TaGaCd2P4 (Pmm2, no. 25), Mg at the Ga position, substitution level 1/4 by LDA (remark: doubtful: it includes the strain energy of another functional's geometry) -> energy of substitution 0.32 eV
ordered Mg0.25Cd0.25Zn0.5S (R3m, no. 160), Ga at the Zn position (site 2 of 2), substitution level 1/8 by optB88-vdW (remark: doubtful) -> energy of substitution 1.27 eV